First-principles data

r²SCAN+U run on CrSn₂V₃P₆O₂₄ in P1 finished: number of electrons in occupied 3d states per V atom = 2.9, occupied V 3d band center relative to the valence band maximum = -3.72 eV, number of electrons in occupied 3p states per P atom = 1.0, occupied P 3p band center relative to the valence band maximum = -6.80 eV, number of electrons in occupied 2p states per O atom = 5.0, occupied O 2p band center relative to the valence band maximum = -4.62 eV
r²SCAN run on strontium hexafluorozirconate in R3̄m finished: formation energy per atom = -4.1 eV/atom
HSE run on Pt₂YBa₃O₉ in P3̄m1 finished: maximum absolute local magnetic moment on Pt (atomic-sphere integration) = 0.18 μ_B, maximum absolute local magnetic moment on O (atomic-sphere integration) = 0.11 μ_B
r²SCAN run on Ru₂HfY in P4/mmm finished: C11 = 307 GPa, C12 = 88.5 GPa, C13 = 87.4 GPa, C33 = 286 GPa, C44 = 60.0 GPa, C66 = 59.4 GPa
r²SCAN run on ZnPtCaSr in Amm2 finished: electric field gradient (EFG) V_zz at strontium nuclei = 3.35 ×10²¹ V/m², Sr quadrupolar asymmetry parameter η_Q = 0.42, magnitude of the Sr quadrupole coupling constant = 24.7 MHz, highest NQR transition frequency for Sr = 4.06 MHz, electric field gradient (EFG) V_zz at calcium nuclei = 1.93 ×10²¹ V/m², Ca quadrupolar asymmetry parameter η_Q = 0.82
r²SCAN+rVV10 run on C₁₂H₈Br₂CoN₄ in P1̄ finished: effective density of states for holes at room temperature = 1.5e+20 per cm³, separation of the two highest valence bands in the VBM spin channel = 0.04 eV, energy offset to the valence-band maximum of the other spin channel = 0.04 eV
HSE run on C18H16N2PtS2 in Cc finished: calculated E_g = 2.9 eV
r²SCAN+rVV10 run on Tl₂SiSe₂S in C2/m (remark: elastically unstable) finished: D_calc = 6.24 g/cm3